Simulation summary

* cubic boron nitride, Hf interstitial, ground-state configuration along the migration path: HSE06 hybrid DFT (remark: not checked against measurements) relaxation volume of the defect with charge +2, electron chemical potential at the VBM 26.6 Å³, relaxation volume for q = +2, E_F at the CBM 27.7 Å³
* cubic yttrium oxide, N–Ge defect pair (N_{O}–Ge_{Y}), most favourable atomic arrangement for each defect charge: HSE06 hybrid DFT (remark: not checked against measurements) relaxation volume of the defect with charge -2, electron chemical potential at the VBM 11.4 Å³, relaxation volume for q = -2, E_F at the CBM 2.1 Å³, minimum dE_f/dε over defect orientations for biaxial tensile strain in the (001) plane, q = -2, E_F at the VBM -116 meV/%, largest (most positive) strain derivative of the formation energy among defect orientations, (001) biaxial tension, charge state -2, Fermi level at the valence band maximum -101 meV/%, minimum ∂E_form/∂ε over orientations, uniaxial tension along [110] with lateral relaxation, charge state -2, Fermi level at E_v -70 meV/%, maximum strain derivative of the defect formation energy over orientations, uniaxial tension along [110], charge state -2, Fermi level at the VBM -16 meV/%
* cadmium telluride (CdTe), H–vacancy defect pair (H_{i}–V_{Te}), most favourable atomic arrangement for each defect charge: DD-r²SCAN (remark: not checked against measurements) relaxation volume of the defect with charge +1, electron chemical potential at the VBM -1.1 Å³, relaxation volume for q = +1, E_F at the CBM 12.3 Å³, minimum dE_f/dε over defect orientations for biaxial tensile strain in the (001) plane, q = +1, E_F at the VBM -19 meV/%, largest (most positive) strain derivative of the formation energy among defect orientations, (001) biaxial tension, charge state +1, Fermi level at the valence band maximum 43 meV/%, minimum ∂E_form/∂ε over orientations, uniaxial tension along [110] with lateral relaxation, charge state +1, Fermi level at E_v -11 meV/%, maximum strain derivative of the defect formation energy over orientations, uniaxial tension along [110], charge state +1, Fermi level at the VBM 54 meV/%
* nickel monosilicide (NiSi) (No. 62), Br interstitial migration, at the rate-limiting saddle point for three-dimensional migration, Br adjacent to 3 Ni and 3 Si, host Si shifted off the lattice sites, while at equilibrium Br replaces one Si and pushes it out: r2SCAN meta-GGA (remark: rough, from a coarse k-mesh) Ω_rel 32.0 Å³
* TiTaN2 (No. 141), O interstitial, lowest-energy configuration, first shell of O: 2 Ti + 2 Ta + 4 N: r2SCAN meta-GGA (remark: the real crystal is probably full of vacancies, unlike this ideal one; rough, from a coarse k-mesh) Ω_rel 12.4 Å³
* indium phosphide (InP), Se–Mg defect pair (Se_{P}–Mg_{In}), most favourable atomic arrangement for each defect charge: r2SCAN meta-GGA relaxation volume ΔV_rel of the 0 charge state 3.5 Å³, strain derivative of the formation energy in charge state 0 under tensile biaxial strain in the (001) plane -13 meV/%, lowest slope of formation energy vs. tensile strain among defect orientations, uniaxial stress along [110], charge 0 -9 meV/%, strain derivative of the defect formation energy for uniaxial stress along [110] (tensile strain positive), charge state 0, maximum over defect orientations -5 meV/%
* c-indium oxide, O–Ga defect pair (O_{i}–Ga_{In}), most favourable atomic arrangement for each defect charge: HSE06 hybrid DFT (remark: not checked against measurements) relaxation volume of the defect with charge +1, electron chemical potential at the VBM 1.6 Å³, relaxation volume for q = +1, E_F at the CBM 7.5 Å³
* gallium arsenide (GaAs), substitutional Os impurity at the Ga site, most favourable atomic arrangement for each defect charge: HSE06 hybrid DFT relaxation volume ΔV_rel of the 0 charge state -2.8 Å³, lower bound over defect orientations of the formation energy change per unit tensile biaxial strain in the (001) plane, defect charge 0 -19 meV/%, largest (most positive or least negative) strain derivative of the formation energy among defect orientations, (001) biaxial tension, q = 0 32 meV/%, lowest slope of formation energy vs. tensile strain among defect orientations, uniaxial stress along [110], charge 0 -39 meV/%, strain derivative of the defect formation energy for uniaxial stress along [110] (tensile strain positive), charge state 0, maximum over defect orientations 21 meV/%